Calculated properties

Q: What does r2SCAN ΔSCF give for InGaZnO$_{4}$ in P2/m (Ga and Zn ordered in rows, atom: O with 1 Zn at 1.98 Å and 3 In at 2.15 to 2.17 Å) (remark: such values missed their lab check)?
A: The ΔE$_{B}$(O 1s) relative to the perfect-crystal O site average is -0.24 eV.

Q: What does LAK on r2SCAN geometries give for an O atom (neighbours Zn at 2.12 Å (which has 5 O), In at 2.14 Å (6 O), In at 2.23 Å (4 O), In at 2.25 Å (6 O); 3.32 Å from the defect) at an O vacancy (charge +1; the missing O was bonded to 2 In, 1 Ga and 1 Zn; nearest metals In at 1.7 Å, In at 1.9 Å, Ga at 2.2 Å, Zn at 3.0 Å and Ga at 3.4 Å) in amorphous In-Ga-Zn-O (In:Ga:Zn = 3:1:2) (remark: not checked against measurements; a learned potential made the glass; it may ionize in a larger cell; this form is never the stable one in HSE06)?
A: The oxygen-17 isotropic hyperfine coupling (HFC) is -41.9 MHz, the smallest-magnitude principal component of the oxygen-17 hyperfine interaction is -33.1 MHz, the principal ¹⁷O hyperfine coupling constant of intermediate magnitude is -33.6 MHz and the principal value of A(¹⁷O) with the largest magnitude is -58.9 MHz.

Task: estimate the ωB97M-V/SMD//B3LYP-D4 result for Ge-O bond breaking by HF(aq) in a cluster model of germanium (GeH(GeH$_{3}$)$_{2}$-OH) (with 3 extra explicit water molecules and 1 M etchant, via an associative route) (remark: this method missed its lab check; the change with temperature is unreliable).
Answer: overall free-energy barrier ΔG‡ (80 °C, largest climb from the reactants or any earlier minimum) 76.4 kJ/mol and per-bond log10 TST rate (rate in s⁻¹) for 1 M etchant at T = 80 °C 1.6

Q: What does HSE06 give for interstitial Hf in monoclinic HfO2 in P21/c (net spin 0 μB at charge +4 and 1 μB at charge +3) (remark: an unsure charge correction)?
A: The ΔQ in the one-dimensional configuration coordinate diagram (+4/+3) is 1.93 amu^½ Å and the maximum displacement of any atom between the q = +4 and q = +3 geometries is 0.09 Å.

Q: What does rev-vdW-DF2 give for cyclo[C(O)CH2CHCHCHCHCHCH] adsorbed on Cu(111) (remark: this method missed its lab check on binding energies)?
A: The ΔG of adsorption at 200 °C and a pressure of 10 Pa, harmonic adsorbate model is 0.22 eV, the ΔG of adsorption at 300 °C and a pressure of 10 Pa, harmonic adsorbate model is 0.51 eV and the ΔG of adsorption at 400 °C and a pressure of 10 Pa, harmonic adsorbate model is 0.80 eV.

Q: What does transition-state theory on r2SCAN+rVV10 (no better than guessing on published processes) give for the initial uptake of MoCl5 after the inhibitor acetylacetone (enol) (100 Pa; a full layer wherever it stays) on pair of bare Cu(111) and, as its reference, amorphous SiO$_{2}$ with 4.1 OH/nm² (precursor pressure of 10 Pa) (remark: this method missed its lab check on sticking probabilities; first steps on ideal surfaces, not a film's selectivity; one patch of a glass that a learned potential made; the slab has a lower form; this approach missed its lab check on selectivity; uptake on Cu(111) may be too high; uptake on SiO2 may be too low)?
A: The orders of magnitude by which uptake on Cu(111) is faster than on SiO$_{2}$ at 250 °C is 1.0, the orders of magnitude by which uptake on Cu(111) is faster than on SiO$_{2}$ at 400 °C is 1.8 and the orders of magnitude by which uptake on Cu(111) is faster than on SiO$_{2}$ at 550 °C is 2.2.

Task: estimate the ωB97M-V/C-PCM//B3LYP-D4 result for the aqueous cleavage of the Ge-O bond of GeF3-OSiH3 (a cluster model of SiGe's oxide) by OH⁻ (3 further explicit waters, etchant at 1 mol/L, associative path) (remark: this method missed its lab check; rough, as its top isn't a saddle).
Answer: overall free-energy barrier ΔG‡ (25 °C, largest climb from the reactants or any earlier minimum) 45.5 kJ/mol and per-bond log10 TST rate (rate in s⁻¹) for 1 M etchant at T = 25 °C 4.8

Task: estimate the LAK ΔSCF on r2SCAN geometries result for an In atom (neighbours O at 2.08, 2.14, 2.19, 2.19, 2.22 and 2.38 Å; nearest metal Zn at 3.18 Å) in amorphous In-Ga-Zn oxide (In:Ga:Zn = 2:1:1) (defect-free, quenched sample 1) (remark: not checked against measurements; a learned potential made the glass).
Answer: In 3d core-level binding energy shift relative to the In average in the defect-free film -0.25 eV

Task: estimate the HSE06 ΔSCF result for an Al atom (bonded to 5 O at 1.83 to 1.97 Å; 1.7 Å into the amorphous Al2O3 from the interface at the Ga face (0001) of Al0.25Ga0.75N) in a stack of Al$_{2}$O$_{3}$ layer on the (0001) surface of Al$_{0.25}$Ga$_{0.75}$N (remark: atoms' shifts narrowly missed their lab check; one small model of the interface; the glass has partly ordered; the frozen core made Al's shifts 12% off in test molecules; includes this model's interface dipole).
Answer: Al 2p chemical shift from the average binding energy in the bulk-like region of the Al$_{0.25}$Ga$_{0.75}$N 1.56 eV

Task: estimate the r2SCAN result for Zn on the Si site at the (011) twin boundary in C54 TiSi$_{2}$ (solute on the silicon site, offset 2.0 Å from the boundary plane, 1.13 nm² of GB area per solute, lattice constants a < b < c) (remark: not checked against measurements).
Answer: energy of the segregated solute minus that of the solute on a substitutional site in bulk TiSi$_{2}$ -0.08 eV

Task: estimate the RPBE on rescaled r2SCAN geometries result for a freestanding 0.78-nm-thick (111)-oriented thin film of RuAl in Pm$\bar{3}$m (9-atomic-layer slab, Al termination on both surfaces, ordered O overlayer adsorbed on the upper one at a coverage of 6.5 atoms/nm², 300 K, current ∥ [1$\bar{2}$1]) (remark: not checked against measurements).
Answer: ballistic electrical conductance per unit transverse length 5.44 G₀/nm, ballistic conductance normalised to cross-sectional area 0.537 ×10¹⁵ S/m², (G$_{bal}$/A)/(G$_{bal}$/A)_bulk 0.403, σ/σ$_{bulk}$ (same constant τ) 0.226 and G$_{bal}$/G$_{bal}$,clean along the same crystal direction 1.04

Q: What does RPBE//r2SCAN+rVV10 give for the reaction Y* + 3 F* + 3 Al(CH3)3(g) → Y vacancy + Y(CH3)3(g) + 3 AlF(CH3)2(g) at a top Y atom (originally bonded to 3 O and 3 F) on fluorinated (111) surface of cubic bixbyite Y$_{2}$O$_{3}$, 3.1 F atoms/nm² (1.94 nm² surface cell) (remark: r2SCAN+rVV10 missed its lab check on which materials etch)?
A: The overall energy of reaction per atom etched is 7.98 eV.